Simulation summary

compound  symmetry  case  method  remark  result
GeSc2SeTe3  Imm2  at 0.5 gigapascals  r²SCAN  -  longest distance from Se to its first shell of neighbours 2.899 Å; change in volume -1.296 %
VTa3Se10  Amm2  at 1.5 gigapascals  r²SCAN  -  longest distance from Se to its first shell of neighbours 2.597 Å; change in volume -4.494 %
Li2H6SeSO10  P1  (010) biaxial strain, ε = +0.8%  PBEsol  -  longest distance from Se to its first shell of neighbours 1.732 Å; strain normal to the (010) plane -0.344 %
Sn2SSe  Pmn21  at 4 gigapascals  rVV10  -  longest distance from Se to its first shell of neighbours 2.807 Å; change in volume -9.519 %
In3Ga3S2Se4  Cm  -0.75% biaxial strain in the (001) plane  PBE+D3(BJ)  -  longest distance from Se to its first shell of neighbours 2.627 Å; strain normal to the (001) plane 0.341 %
Sn3HfSe8  Cmmm  at 0.5 gigapascals  PBEsol  -  longest distance from Se to its first shell of neighbours 3.115 Å; change in volume -0.819 %
BiSbSeTe2  Cm  -2% biaxial strain in the (001) plane  PBE+D3(BJ)  -  longest distance from Se to its first shell of neighbours 2.883 Å; strain normal to the (001) plane 1.925 %
In2Cu2SSe3  C2  (100) biaxial strain, ε = +3%  LDA  -  longest distance from Se to its first shell of neighbours 2.613 Å; strain normal to the (100) plane -4.130 %
Se  Pmma  +3% biaxial strain in the (001) plane  r2SCAN+D3(BJ)  -  longest distance from Se to its first shell of neighbours 2.781 Å; strain normal to the (001) plane -3.820 %
Ge7Se6Te  C2/m  -  r²SCAN  doubtful  longest distance from Se to its first shell of neighbours 2.950 Å
Pb5Se3Te2  C2/m  -0.5% biaxial strain in the (001) plane  PBEsol  -  longest distance from Se to its first shell of neighbours 3.100 Å; strain normal to the (001) plane 0.389 %
FeTeSe  Pmn21  -  PBE  -  longest distance from Se to its first shell of neighbours 2.762 Å
HgGeSe2  Pmn21  -2.4% biaxial strain in the (001) plane  PBEsol  -  longest distance from Se to its first shell of neighbours 3.032 Å; strain normal to the (001) plane 1.973 %
Mo4S3Se4Te  Pm  uniaxial strain ε = -1% along [010]  PBE+D3(BJ)  -  longest distance from Se to its first shell of neighbours 2.539 Å; mean transverse strain 0.185 %
Pb4SSe2Te  C2/m  uniaxial strain ε = +2% along [010]  PBEsol  -  longest distance from Se to its first shell of neighbours 3.077 Å; mean transverse strain -0.649 %
In6Se7  P21/m  at 0.5 gigapascals  PBEsol  -  longest distance from Se to its first shell of neighbours 3.087 Å; change in volume -1.193 %